r2SCAN predicts that LiBe3GaS5 (P1) has a high-frequency dielectric constant ε∞ of 4.93, a frequency of the softest optical mode at the Brillouin-zone center of 155 cm⁻¹, a maximum phonon frequency ω_max at Γ (with NAC) of 626 cm⁻¹ and a mean polar phonon frequency of 329 cm⁻¹.

r2SCAN predicts that SrAs (P-62m) has a high-frequency dielectric constant ε∞ of 7.35.

r2SCAN predicts that Pb2CuIn3S7 (Cm) has a high-frequency dielectric constant ε∞ of 9.73, a lowest optic-mode frequency ω_opt,min of 27 cm⁻¹, a maximum phonon frequency ω_max at Γ (with NAC) of 324 cm⁻¹, a maximum principal refractive index n_max of 3.20 and an average Born effective charge of In of 3.93 e.

r2SCAN gives InTiNbO6 (P42) a high-frequency dielectric constant ε∞ of 5.44, a frequency of the softest optical mode at the Brillouin-zone center of 69 cm⁻¹, a maximum phonon frequency ω_max at Γ (with NAC) of 827 cm⁻¹ and a mean polar phonon frequency of 208 cm⁻¹.

r2SCAN predicts that Cs2Y2W3O13 (C2/c) has a high-frequency dielectric constant ε∞ of 2.93, a frequency of the softest optical mode at the Brillouin-zone center of 8 cm⁻¹ and a maximum phonon frequency ω_max at Γ (with NAC) of 975 cm⁻¹.

r2SCAN gives Cs3SbO4 (Pnma) a high-frequency dielectric constant ε∞ of 2.88.

r2SCAN gives Li2SeO4·H2O (P1) a high-frequency dielectric constant ε∞ of 2.37, a frequency of the softest optical mode at the Brillouin-zone center of 85 cm⁻¹ and a maximum phonon frequency ω_max at Γ (with NAC) of 3722 cm⁻¹.

r2SCAN predicts that marcasite iron ditelluride has a high-frequency dielectric constant ε∞ of 20.03, a lowest optic-mode frequency ω_opt,min of 116 cm⁻¹, a maximum phonon frequency ω_max at Γ (with NAC) of 307 cm⁻¹, an average Born effective charge of Fe of -4.88 e and a maximum principal refractive index n_max of 4.75.

PBEsol predicts that Cs2LiTlF6 (Fm-3m) has a high-frequency dielectric constant ε∞ of 2.67, a frequency of the softest optical mode at the Brillouin-zone center of 76 cm⁻¹, a maximum phonon frequency ω_max at Γ (with NAC) of 425 cm⁻¹, a wavenumber span over which the real part of the dielectric function ε1 is negative, within 30 to 330 cm⁻¹ of 151 cm⁻¹ and a lowest IR-active phonon frequency of 84 cm⁻¹.

r2SCAN predicts that NaLiRa2F6 (Fm-3m) has a high-frequency dielectric constant ε∞ of 2.51.

HSE06 predicts that Li3Sb (Fm-3m) has a high-frequency dielectric constant ε∞ of 8.91, a frequency of the softest optical mode at the Brillouin-zone center of 166 cm⁻¹ and a maximum phonon frequency ω_max at Γ (with NAC) of 344 cm⁻¹.

r2SCAN gives KI3O8 (P-42_1m) a high-frequency dielectric constant ε∞ of 3.25, a frequency of the softest optical mode at the Brillouin-zone center of 4 cm⁻¹, a maximum phonon frequency ω_max at Γ (with NAC) of 866 cm⁻¹ and a mean polar phonon frequency of 30 cm⁻¹.

r2SCAN predicts that olivine-type CaMgGeO4 has a high-frequency dielectric constant ε∞ of 2.98.

r2SCAN predicts that lithium tetrafluoroborate (P6_3) has a high-frequency dielectric constant ε∞ of 1.55.

r2SCAN gives weberite-type Ho3TaO7 a high-frequency dielectric constant ε∞ of 4.21, a frequency of the softest optical mode at the Brillouin-zone center of 71 cm⁻¹, a maximum phonon frequency ω_max at Γ (with NAC) of 900 cm⁻¹ and a mean polar phonon frequency of 198 cm⁻¹.

r2SCAN gives delafossite CuRhO2 a high-frequency dielectric constant ε∞ of 9.72, a frequency of the softest optical mode at the Brillouin-zone center of 138 cm⁻¹, a maximum phonon frequency ω_max at Γ (with NAC) of 720 cm⁻¹ and a mean polar phonon frequency of 492 cm⁻¹.

HSE06 predicts that CuBO2 (Cc) has a high-frequency dielectric constant ε∞ of 3.01, a frequency of the softest optical mode at the Brillouin-zone center of 85 cm⁻¹ and a maximum phonon frequency ω_max at Γ (with NAC) of 1534 cm⁻¹.

r2SCAN predicts that thallium triiodide (C2/m) has a high-frequency dielectric constant ε∞ of 10.01.

r2SCAN predicts that NaBeF3 (C2221) has a high-frequency dielectric constant ε∞ of 1.86.

r2SCAN gives yttrium metaborate (P6_3/m) a high-frequency dielectric constant ε∞ of 2.28, a frequency of the softest optical mode at the Brillouin-zone center of 34 cm⁻¹ and a maximum phonon frequency ω_max at Γ (with NAC) of 1516 cm⁻¹.

r2SCAN gives LiPO3 (Ama2) a high-frequency dielectric constant ε∞ of 2.10.

r2SCAN gives orthorhombic CaZrO3 (Pnma) a high-frequency dielectric constant ε∞ of 4.27, a frequency of the softest optical mode at the Brillouin-zone center of 92 cm⁻¹, a maximum phonon frequency ω_max at Γ (with NAC) of 770 cm⁻¹ and a mean polar phonon frequency of 138 cm⁻¹.

r2SCAN gives BaCdSnAs2 (Cmc2_1) a high-frequency dielectric constant ε∞ of 11.39.

r2SCAN predicts that Ba2ZrO3F2 (I-4m2) has a high-frequency dielectric constant ε∞ of 3.61.

r2SCAN gives K2Hg6S7 (P-42_1m) a high-frequency dielectric constant ε∞ of 6.54, a lowest optic-mode frequency ω_opt,min of 14 cm⁻¹, a maximum phonon frequency ω_max at Γ (with NAC) of 360 cm⁻¹ and a frequency of K vibrating in phase with its periodic images of 90 cm⁻¹.

r2SCAN gives Na2LiNb3O9 (P3c1) a high-frequency dielectric constant ε∞ of 4.76, a frequency of the softest optical mode at the Brillouin-zone center of 78 cm⁻¹, a maximum phonon frequency ω_max at Γ (with NAC) of 912 cm⁻¹ and a mean polar phonon frequency of 171 cm⁻¹.

r2SCAN predicts that garnet-type Na3Li3Sc2F12 has a high-frequency dielectric constant ε∞ of 2.00, a lowest optic-mode frequency ω_opt,min of 65 cm⁻¹, a maximum phonon frequency ω_max at Γ (with NAC) of 633 cm⁻¹ and a frequency of Na vibrating in phase with its periodic images of 173 cm⁻¹.

r2SCAN predicts that BiSbTeS2 (Pnma) has a high-frequency dielectric constant ε∞ of 12.69.

r2SCAN gives dolomite-type BaTi(BO3)2 (R-3) a high-frequency dielectric constant ε∞ of 3.82, a frequency of the softest optical mode at the Brillouin-zone center of 89 cm⁻¹, a maximum phonon frequency ω_max at Γ (with NAC) of 1403 cm⁻¹, a lowest IR-active phonon frequency of 89 cm⁻¹ and a birefringence Δn at zero frequency of 0.33.

r2SCAN gives barium orthotitanate (Fmm2) a high-frequency dielectric constant ε∞ of 4.63, a frequency of the softest optical mode at the Brillouin-zone center of 99 cm⁻¹, a maximum phonon frequency ω_max at Γ (with NAC) of 623 cm⁻¹ and a mean polar phonon frequency of 162 cm⁻¹.

r2SCAN predicts that Zn2(TeO3)Cl2 (Pccn) has a high-frequency dielectric constant ε∞ of 3.35.

r2SCAN predicts that TlSc(SO4)2 (P-3m1) has a high-frequency dielectric constant ε∞ of 2.84.